Heusler SnAg2Li was studied in G0W0 from r2SCAN, where its G0W0 electron lifetime at 2 eV equals 29.4 fs, its G₀W₀ IMFP for 2 eV electrons equals 24.0 nm, its G₀W₀ IMFP for 5 eV electrons equals 4.1 nm, its quasihole lifetime at 2 eV from one-shot GW equals 8.8 fs and its hole λ_inel (2 eV, G₀W₀) equals 8.0 nm.
Within r2SCAN, hexagonal BeTaB in P-6m2 is found to have a bulk modulus B of 255 GPa.
Within r2SCAN+rVV10, the (10-14) surface of Zr2N in R-3m is found to have a γ_surf of 1.8 J/m².
L12 GaFe3 in Pm-3m was studied in r2SCAN, where its absolute ratio of negative- to positive-Grüneisen mode contributions to thermal expansion at room temperature, calculated with r²SCAN equals 0.00 %, its r2SCAN full-QHA average linear CTE at room temperature equals 13.6 10⁻⁶/K and its r2SCAN estimate of the isochoric thermal pressure slope dP_th/dT at high T equals 6.55 MPa/K.
Within r2SCAN, orthorhombic NaC6 in Immm is found to have a net spin moment of 0.0 Bohr magnetons per atom.
AlGe2Si2As in Pmn21 was studied in r2SCAN+rVV10, where its ρ_calc equals 3.86 g/cc and its formation energy with respect to competing phases equals 31 meV per atom.
Mg5CdS6 in C2/m was studied in r2SCAN, where its κL along the highest-κ direction at room temperature (r2SCAN, BTE) equals 4.84 W/(m·K).
trigonal Be2ZrC2 in P-3m1 (spin-orbit: if heavy) was studied in phonons alone in r2SCAN, at 300 K, where its phonon-limited electrical resistivity at room temperature equals 24.34 μΩ cm and its r2SCAN electron mean free path at room temperature, including any spin-orbit correction equals 22.1 nm.
LiAgSc2S4 in Imma was studied in r2SCAN+rVV10, where its net spin moment equals 0.0 Bohr magnetons per atom.
Within r2SCAN, tetragonal Cd2RuSb(111) surface in P42/mnm is found to have a WF of 4.4 eV.
triclinic Ni6O7 in P-1 was studied in r2SCAN+U, where its bulk modulus B equals 177 GPa.
Within r2SCAN, the (101) surface of ZnMn4FeN6 in C2/m is found to have a WF of 4.1 eV.
Within HSE06, cubic Ir2CdO4 in Fd-3m is found to have a theoretical band gap of 1.4 eV.
hexagonal GaBa3N3 in P63/m (temperature: 300) was studied in r2SCAN, where its κL along the highest-κ direction at room temperature (r2SCAN, BTE) equals 3.25 W/(m·K), its κL (avg., isotopically pure, 300 K, r2SCAN-BTE) equals 2.30 W/(m·K), its relative weight of four-phonon processes in the scattering of heat-conducting phonons at room temperature (r2SCAN Boltzmann transport) equals 11.6 %, its mean free path above which phonons carry half of the heat at room temperature (Boltzmann transport, r²SCAN) equals 22.2 nm, its lattice contribution to the thermal conductivity along a at room temperature (Boltzmann transport, r2SCAN functional) equals 1.82 W/(m·K) and its b-axis κl at room temperature obtained by solving the BTE with the r²SCAN functional equals 1.82 W/(m·K).
Within r2SCANh, triclinic NbNOF6 in P-1 is found to have a theoretical Eg (direct) of 4.63 eV, a ρ_calc of 3.14 g/cc and a formation energy with respect to competing phases of -76 meV per atom.
trigonal AlGa2Pt2(0001) surface in P-3m1 was studied in r2SCAN, where its WF equals 4.5 eV.